## Mg6Bi2N (space group Fm-3m), (111) surface, 15.6 Å film
MACE-MPA-0 (machine-learned potential) results
surface energy per unit area: 0.37 J/m^2

## AlIrMo₅Ru (space group Pmm2), neutral molybdenum antisite on the ruthenium site, 32-site supercell, all Δμ = 0 relative to the elemental phases
SCAN+rVV10 results
remark: doubtful: it includes the strain energy of another functional's geometry
defect formation energy: 0.00 eV

## CN₂Nb₂Zr(101̄0) surface (space group P3̄m1), 8.2 Å thick film
TM results
remark: doubtful: it includes the strain energy of another functional's geometry
surface energy per unit area: 2.71 J/m^2

## Nb2Sn (space group I4/mmm), (001) surface, 13.6 Å film
GGA-PBEsol results
surface energy per unit area: 3.35 J/m^2

## ClO₂U, 2D form
PBEsol+U+D4 results
net magnetization: 0.25 Bohr magnetons per atom

## Ag2ZnSnS2Te2 (space group Fmm2), neutral Sn-on-Te antisite, 32-atom cell, from the pure elements
PBEsol+D3(BJ) results
remark: doubtful: it includes the strain energy of another functional's geometry
defect formation energy: 0.11 eV

## Pd₃V₂ (space group I4/mmm)
LDA results
computed band gap: 0.00 eV

## N₅ScZr₄, (110) slab, thickness ≈ 10 Å, indexed as {210} in the underlying cubic cell, O substituted for the outermost N
rev-vdW-DF2 results
workfunction: 2.66 eV

## C₂SV₄Zn (space group P6̄m2)
HSE results
computed band gap: 0.00 eV

## FeRh2In (space group Fm-3m), Ag substituting for Rh, 1 in 16
r²SCAN+rVV10 results
remark: doubtful: it includes the strain energy of another functional's geometry
energy of substitution: 1.42 eV

## Cr₃Mo₄ (space group P6/mmm), neutral vacant chromium site, Cr-rich limit, 28-atom supercell
PET-OMat-S (machine-learned potential) results
defect formation energy: 2.25 eV

## CuS2C2O6F6 (space group P-1), sheet, 1 layer
HSE06+D3(BJ) results
computed band gap: 3.90 eV

## gallium vanadate (GaVO₄) (space group Cmcm), (110) slab, 9.2 Å thick film
CHGNet 0.3.0 (machine-learned potential) results
surface energy per unit area: 1.26 J/m^2

## Ti3InN (space group Pm-3m), Al substituting for In, 1 in 8
r²SCAN results
energy of substitution: -0.46 eV

## HgSiTe₄Tl₂(001) surface (space group I4̄2m), 10.5 Å thick film
GGA-PBEsol results
surface energy per unit area: 0.52 J/m^2

## Au₂CoLa₅(100) surface (space group Pbam), 9.0 Å thick film
r²SCAN results
computed band gap: 0.00 eV

## Ag7PdAl (space group Imm2)
EAM (force field) results
isotropic aggregate VS: 1.842 km s⁻¹
Debye temperature derived from elastic moduli: 241.7 K

## Co₇Cu₄Ni (space group P3m1)
r²SCAN results
electronic DOS in a window of about ±0.4 eV centered on the Fermi energy: 0.695 states/eV per atom
largest on-site spin moment: 1.851 Bohr magnetons

## Mo₄TaTi₂W₂ (space group C2/m)
HSE results
electronic DOS in a window of about ±0.2 eV centered on the Fermi energy: 0.630 states/eV per atom

## Pb₅S₂SnTe₄ (space group Pm), sodium-for-lead substitution (site 3 of 5), 1 in every 10 substituted
PET-MAD-S 1.6 (machine-learned potential) results
energy of substitution: -1.20 eV

## GaGeMn (space group P4/nmm), aluminum-for-gallium substitution, 1 in every 8 substituted
PBEsol+DMFT results
max. long-lived d moment (PM state): 2.246 Bohr magnetons
largest unscreened (instantaneous) d-shell local moment: 2.785 Bohr magnetons

## magnesium germanium nitride (MgGeN₂) (space group I4̄2d), (110) slab, 8.3 Å thick film
r²SCAN results
VBM depth below vacuum: 5.51 eV

## In₆Zr (space group Fm3̄m)
TASK results
electronic DOS in a window of about ±0.4 eV centered on the Fermi energy: 0.484 states/eV per atom

## AlBNi₃Y (space group P6/mmm), neutral aluminum antisite on the yttrium site (next to 6 B, 12 Ni and 2 Y), 36-site supercell, all Δμ = 0 relative to the elemental phases
BEEF-vdW results
remark: doubtful: it includes the strain energy of another functional's geometry
defect formation energy: 1.27 eV

## CrH₆Sc₂ (space group Fm3̄m), molybdenum-for-chromium substitution, 1 in every 4 substituted
HSE results
computed widest gap in the density of states around EF: 1.437 eV
computed gap between the highest occupied and lowest unoccupied levels: 1.437 eV

## BeCa₂N₂(100) surface (space group I4/mmm), 7.0 Å thick film
r²SCAN+rVV10 results
remark: doubtful: it includes the strain energy of another functional's geometry
surface energy per unit area: 1.66 J/m^2

## AgF₆Na₂Sc (space group R3), neutral silver antisite on the sodium site (site 1 of 2), 30-site supercell, all Δμ = 0 relative to the elemental phases
GGA-PBEsol results
defect formation energy: 4.02 eV

## Ge₂Si₄V₃ (space group C2)
OFR2 results
electronic DOS in a window of about ±0.4 eV centered on the Fermi energy: 0.470 states/eV per atom

## Co2Pd3Ni2 (space group R3m), (11-20) surface, 6.5 Å film
SOGGA results
remark: doubtful: it includes the strain energy of another functional's geometry
surface energy per unit area: 2.22 J/m^2

## Pd₄Sn (space group Fdd2), neutral palladium antisite on the tin site, Pd-rich limit, 30-atom supercell
GGA-PBEsol results
defect formation energy: 0.15 eV

## RbCdSbBr2Cl4 (space group C2)
rSCAN results
remark: doubtful
hole effective mass (harmonic mean over directions): 4.108 m0

## Ag₂Se₂SnTe (space group Cm)
r²SCAN results
a: 7.613 Å
lattice parameter b: 12.89 Å
unit-cell edge length c: 7.283 Å